DFT results

Ta$_{2}$SrLiO$_{6}$F (Imma, orthorhombic) was studied in r²SCAN, where its electron effective mass equals 0.85 electron masses.
Within r2SCAN shifted to the HSE06 gap, BiTeO$_{3}$F (P2$_{1}$/m, monoclinic) is found to have an onset of direct absorption at 1 per μm of 4.80 eV, a calculated onset above band gap of 0.38 eV, an onset of direct absorption at 10 per μm of 5.04 eV, a direct absorption at 589 nm of 0.00 per μm and an efficiency of an ideal solar cell 0.5 μm thick by direct absorption of 0.0 %.
NbRuPt (Cmcm) was studied in r²SCAN, where its mean Bader basin volume (Nb) equals 12.6 Å³, its mean Bader basin volume (Ru) equals 15.2 Å³ and its mean Bader basin volume (Pt) equals 18.7 Å³.
Cu$_{4}$Ni$_{3}$Y$_{2}$ (Fmmm, orthorhombic) was studied in r²SCAN, where its permittivity at 633 nm (ε1) equals -6.0 and its permittivity at 633 nm (ε2) equals 15.